Calculated properties

Compound & System & Theory & Remark & Oxygen-17 quadrupolar coupling C_Q [MHz] \\
\hline
a-InGaZnO4 at a low density of 4.75 g/cm³ & O atom (bonded to 3 In; 3.84 Å from the defect) at interstitial H (charge +1; as a hydroxyl; nearest metals Ga at 2.6 Å, In at 2.8 Å, Ga at 2.9 Å, Zn at 3.0 Å and Zn at 3.4 Å) & LAK on r²SCAN geometries & such values missed their lab check; a learned potential made the glass & 4.87 \\